Simulation summary

| formula | space group | system | method | remark | result |
|---|---|---|---|---|---|
| AlCoIrMn | F-43m, #216 | - | SevenNet-0 (machine-learned potential) | - | energy of formation -0.52 eV/atom |
| Ca5O6Zn | C2/m, #12 | - | DFT-r2SCAN | - | mean electron mass 0.42 m_e |
| Co2ErSi2 | I4/mmm, #139 | - | HISS | - | density of states within about 0.2 eV of the Fermi level 0.203 states/eV per atom; spin polarisation near the Fermi level -0.18 %; largest spin moment on one atom 3.015 μB |
| Mo5Ti2(0001) surface | R-3m, #166 | thickness t = 6.4 Å | EAM (force field) | - | surface energy 2.46 J/m2 |
| Hf3O2Zr | C2/m, #12 | - | MACE-MPA-0 (machine-learned potential) | - | bulk modulus 199 GPa |
| Fe4MnNi5Pd2Pt4 | P2/m, #10 | - | DFT-HSE06 | doubtful: it includes the strain energy of another functional's geometry | energy of formation -0.41 eV/atom |
| NNi2Si2Sr | I4/mmm, #139 | neutral N vacancy (V_N), calculated in a cell of 30 atoms | PBEsol+DMFT | - | largest lasting moment of a d shell in the paramagnet 0.052 μB; largest instantaneous moment of a d shell 0.974 μB |
| Mg5Rh6Sn | C2/m, #12 | neutral Rh vacancy (V_Rh) (next to 6 Mg and 2 Sn), calculated in a cell of 36 atoms | rev-vdW-DF2 | - | density of states within about 0.4 eV of the Fermi level 0.489 states/eV per atom |
| LaRu(11-20) surface | P6_3/mmc, #194 | thickness t = 4.9 Å | DFT-r2SCAN | - | work function 2.14 eV |
| Bi3Ga3Sc10 | P-62m, #189 | - | DFT-HSE06 | - | density of states within about 0.4 eV of the Fermi level 0.492 states/eV per atom |
| Pd3SiSr3 | P-1, #2 | - | TASK | - | density of states within about 0.4 eV of the Fermi level 0.373 states/eV per atom |
| Cd2Mg2SeTe3 | Pmm2, #25 | neutral Cd vacancy (V_Cd) (next to 2 Se and 2 Te), relative to the pure elements, supercell of 32 atoms | BLYP+D3(BJ) | doubtful: it includes the strain energy of another functional's geometry | defect formation energy 3.03 eV |
| Ag4Zn2Ga5 | C2/m | (001) surface, 6.3 Å film | BEEF-vdW | - | work function 4.49 eV |
| Ir2Si(010) surface | Pnma, #62 | thickness t = 8.0 Å | DFT-HSE06 | - | calculated band gap 0.00 eV |
| HfSSe3Ta | P3m1, #156 | I at the S position (I_S), site fraction 1/4 | optB88-vdW | doubtful: the average over energy may be far from the value at the Fermi level itself, and can even change the other way | density of states within about 0.4 eV of the Fermi level 0.317 states/eV per atom |
| A15 Mo3Pt | - | Ni at the Pt position (Ni_Pt), site fraction 1/8 | DFT-HSE06 | - | substitution energy 0.74 eV |
| alpha-MoO3 | - | Pd at the Mo position (Pd_Mo), 12.5% Pd doping | optB86b-vdW | - | calculated gap between filled and empty levels 0.000 eV |
| N3O2Zr8 | C2/m, #12 | - | DFT-PBEsol | - | density of states within about 0.4 eV of the Fermi level 0.524 states/eV per atom; shear modulus (Hill average) 107.6 GPa; Young's modulus (Hill average) 271.7 GPa; Poisson's ratio (Hill average) 0.263; longitudinal speed of sound in a polycrystal 6.861 km/s; transverse speed of sound in a polycrystal 3.891 km/s |
| CoGe4Ir | P4/mmm, #123 | - | r2SCAN+rVV10 | - | energy of formation -0.11 eV/atom |
| Ir5Mo2Pt | Amm2, #38 | Ti at the Mo position (Ti_Mo) (site 2 of 2), site fraction 1/8 | DFT-r2SCAN | - | lattice constant a 4.408 Å; lattice constant b 5.523 Å; lattice constant c 9.528 Å; mean distance from the doped site to its 12 nearest neighbours 2.744 Å; change in volume per atom -0.107 % |
| Sn3Y4 | I-43d, #220 | neutral Y vacancy (V_Y), calculated in a cell of 28 atoms | DFT-PBEsol | - | density of states within about 0.4 eV of the Fermi level 0.595 states/eV per atom |
| GaSO3H | P-1 | - | DFT-r2SCAN | - | energy of formation -1.15 eV/atom |
| Fe4MnSi7 | I4/mmm | middle pair | PET-OMat-S (machine-learned potential) | - | interaction energy of the pair (negative for attraction) 0.633 eV |
| IrLaPRhSn(100) surface | P4/nmm, #129 | thickness t = 4.1 Å | DFT-PBEsol | - | work function 4.04 eV |